DFT results

LaIr3 [R-3m], treated as non-magnetic / PBE / shear modulus 42 GPa / Young's modulus 117 GPa